{"compound": "cubic WN (tungsten nitride)", "space_group": "Pm-3m, no. 221", "system": "migration of the Fe interstitial", "method": "RPBE on r2SCAN geometries", "remark": "not checked against measurements; a lower path may be missing", "migration barrier (in all three dimensions) [eV]": 6.31, "solution energy at the highest saddle (against bulk Fe) [eV]": 7.08}
{"compound": "diffusion of the Ni vacancy in bulk Pnma NiSi", "method": "r2SCAN+rVV10", "remark": "the same calculation in r2SCAN missed its lab check", "migration barrier [eV]": 2.14}